First-principles data

| compound | system | functional | remark | Mg_Cu–V_Cu pair migration barrier along [-101] [eV] | Mg_Cu–V_Cu pair migration barrier along [1-21] [eV] |
|---|---|---|---|---|---|
| Mg diffusion along the coincidence interface of Cu(111) with N-terminated WC-type TaN(0001) | matched at 4:3 surface cells, rotated by 30°, TaN strained by -0.6% and -0.6% | RPBE | the same calculation in r2SCAN missed its lab check; an idealized interface | 0.84 | 0.84 |
| Mg diffusion along the coincidence interface of Cu(111) with C-terminated 3C-SiC(-1-1-1) | matched at 13:9 surface cells, rotated by 13.9°, SiC strained by -1.4% and -1.4% | r2SCAN | this method missed its lab check; an idealized interface | 0.98 | 0.98 |